Within r²SCAN on r²SCAN+rVV10 geometries, a free-standing (011) slab of polar orthorhombic (Pca21) Hf0.5Zr0.5O2 with 8 cation layers (clean slab, c as the polar axis, Hf layers alternating with Zr layers, sides named by the initial, as-cut polarization) (remark: not checked against measurements; the film left that phase as it relaxed, and what it became depends on the search) is found to have a surface excess energy per unit area relative to the parent crystal, averaged over both sides of 1.400 J m⁻², a relative energy with the bulk monoclinic (P21/c) phase set to zero of 463.9 meV per cation and a vacuum level difference between the polar faces (positive minus negative) of 0.00 eV.
Within r²SCAN+rVV10, an isolated slab with 6 metal-atom layers built from bulk P42/nmc HfO2 in the (110) orientation (orientation given for a 3.6 × 3.6 × 5.2 Å bulk cell, top and bottom each with 1 × (O exchanged for 2 Cl) per 26 Å²) (remark: not checked against measurements; the film left that phase as it relaxed, and what it became depends on the search) is found to have a surface excess energy per unit area, averaged over the top and bottom surfaces and referenced to the crystal and free HCl and H2O at 0 K of 0.931 J m⁻², an energy above the monoclinic bulk (space group P21/c), with HCl and H2O referenced to the free molecules at 0 K of 379.7 meV per cation and a magnitude of the vacuum-level offset between the two faces of 0.00 eV.
an isolated slab with 4 metal-atom layers built from bulk P42/nmc ZrO2 in the (001) orientation (orientation given for a 3.6 × 3.6 × 5.2 Å bulk cell, uncapped film at its equilibrium in-plane lattice constants, areas referred to the as-cut film) was studied in r²SCAN on r²SCAN+rVV10 geometries (remark: not checked against measurements; the film left that phase as it relaxed, and what it became depends on the search), where its surface excess energy per unit area relative to the parent crystal, averaged over both sides equals 0.939 J m⁻², its relative energy with the bulk monoclinic (P21/c) phase set to zero equals 458.3 meV per cation and its magnitude of the vacuum-level offset between the two faces equals 0.00 eV.